{"compound": "F_O in amorphous In-Ga-Zn-O (In:Ga:Zn = 2:1:2)", "system": "O site, d(O–Zn) = 1.93, 1.93 Å and d(O–In) = 2.16, 2.22 Å in the pristine structure", "method": "DD-PBE0", "remark": "a learned potential made the glass; not checked against measurements; one site in one model; includes a lasting rearrangement of the glass", "transition level below conduction band (+1/-1) [eV]": -0.56}
{"compound": "interstitial N at the Σ3 (112)[1-10] STGB in CsCl-structured RuAl", "system": "segregant areal density 2.29 nm^-2", "method": "LAK + Landauer transport", "remark": "the same calculation in r2SCAN missed its lab check on pure metals' clean boundaries", "specific resistance added to the clean boundary's [fΩ m²]": 0.295, "specific resistance [fΩ m²]": 0.993, "mean electron reflection probability [%]": 57.5, "Landauer conductance per area [×10¹⁵ S/m²]": 0.5796}
{"compound": "the aqueous conversion of [TiOF(H2O)4]⁺ (distorted octahedral, singlet) to [TiF(OH)2(H2O)2]⁺ (trigonal bipyramidal, singlet)", "system": "balanced by liquid water", "method": "LC-ωPBE-D3(BJ)/SMD//B3LYP-D4 with no outer waters", "remark": "not checked against measurements", "standard Gibbs energy change at 25 °C [kJ/mol]": 16.7}
{"compound": "antipolar Pbca phase of ZrO₂ with 6.25% of the cations replaced by Ga, another 6.25% by Sc and 3.12% of the O atoms removed for charge compensation", "system": "relaxed lattice parameters and positions (zero stress), one Zr₂₈Ga₂Sc₂O₆₂ SQS, no configurational averaging", "method": "LDA", "remark": "not checked against measurements; the polar phase is strongly distorted", "energy relative to the polar Pca21 phase [meV per formula unit]": -5.4}
{"compound": "the gas-phase dissociative ionization e⁻ + GeBr → Ge + Br⁺ + 2 e⁻", "method": "B2GP-PLYP-D3(BJ)//ωB97X-D3(BJ)", "remark": "not checked against measurements; an atom's spin-orbit lowering may be too small", "thermochemical threshold energy at 0 K [eV]": 15.18}
{"compound": "scission of the germanium–oxygen bond in GeF₃-OSiH₃ (a molecular model for the oxide of SiGe) by HCl in water", "system": "3 extra explicit H2O, [preassociated etchant] = 1 M, associative mechanism", "method": "ωB97M-V/SMD//B3LYP-D4", "remark": "this method missed its lab check", "gas-phase electronic part of the Gibbs energy barrier at 25 °C [kJ/mol]": 0.3, "continuum solvation part of the Gibbs energy barrier at 25 °C [kJ/mol]": 41.6, "zero-point part of the Gibbs energy barrier at 25 °C [kJ/mol]": -3.1, "thermal enthalpy part of the Gibbs energy barrier at 25 °C [kJ/mol]": -1.3, "entropic (-TΔS) part of the Gibbs energy barrier at 25 °C [kJ/mol]": 1.0}
{"compound": "tetragonal pentatantalum trisilicide", "system": "r2SCAN lattice parameters and atomic positions", "method": "PBEsol + Boltzmann transport with a constant mean free path", "remark": "the same calculation in r2SCAN missed its lab check", "ordinary weak-field Hall coefficient at 295 K (negative if electron-like) (field along a) [×10⁻¹⁰ m³/C]": -4.36, "ordinary weak-field Hall coefficient at 295 K (negative if electron-like) (field along c) [×10⁻¹⁰ m³/C]": -5.03, "ordinary weak-field Hall coefficient at 295 K (negative if electron-like) (averaged over directions) [×10⁻¹⁰ m³/C]": -4.58}
{"compound": "gaseous YF", "system": "name: yttrium monofluoride", "method": "PBE0-D3(BJ)//ωB97X-D3(BJ)", "remark": "not checked against measurements", "vertical ionization energy [eV]": 6.51, "vertical electron affinity [eV]": 0.46}
{"compound": "elementary step CH₂C(CH₂)NC* → CH₂CCH₂* + CN* on Ni-terminated δ-phase Ni₂Si(100) (b < a < c setting)", "method": "harmonic transition-state theory on rev-vdW-DF2", "remark": "this method missed its lab check on barriers", "log10 of the forward rate constant in s⁻¹ (200 °C)": -0.2, "log10 of the forward rate constant in s⁻¹ (300 °C)": 2.3, "log10 of the forward rate constant in s⁻¹ (400 °C)": 4.0, "log10 of the backward rate constant in s⁻¹ (300 °C, per site at unit coverages)": 1.8}
{"compound": "amorphous In-Zn oxide (In:Zn = 1:1)", "system": "In atom (bonded to 5 O; 2.82 Å from the defect) at interstitial H (charge -1; as a hydroxyl; nearest metals Zn at 2.3 Å, In at 2.5 Å, In at 2.6 Å, In at 2.8 Å and In at 2.8 Å)", "method": "HSE06 on r2SCAN geometries", "remark": "such values missed their lab check, which had only other elements; a learned potential made the glass; metals trap two of the electrons, and in HSE06 such forms are almost never as stable as charge +1; includes a lasting rearrangement of the glass", "quadrupole coupling C_Q of ¹¹⁵In [MHz]": 260}
{"compound": "amorphous SiO2 with 4.1 OH per nm²", "system": "reaction O-H* + SiH3Cl → O-SiH3* + HCl, 1.45 nm² cell, gas at 10 Pa", "method": "transition-state theory on r2SCAN+rVV10", "remark": "not checked against measurements; one patch of a glass that a learned potential made; the reference surface relaxed to a lower form; the slab has a lower form", "Arrhenius activation energy of desorption of the gaseous product (250 °C) [eV]": 0.36, "log10 of the prefactor of desorption of the gaseous product in s⁻¹ (250 °C)": 15.2, "log10 of the rate constant of desorption of the gaseous product in s⁻¹ (250 °C)": 11.7}
{"compound": "N vacancy near the interface of Si₃N₄ on polar Al₀.₂₅Ga₀.₇₅N surfaces", "system": "interface 2: N-polar Al₀.₂₅Ga₀.₇₅N(000-1) against Si₃N₄, site 0.8 Å into Al₀.₂₅Ga₀.₇₅N with 3 Ga and 1 Si neighbours", "method": "r2SCAN", "remark": "one site in one model; the same calculation in HSE06 missed its lab check", "transition level above valence band of Al0.25Ga0.75N (+3/+1) [eV]": 0.13, "transition level above valence band of Al0.25Ga0.75N (+1/0) [eV]": 2.23, "transition level above valence band of Al0.25Ga0.75N (0/-1) [eV]": 2.45}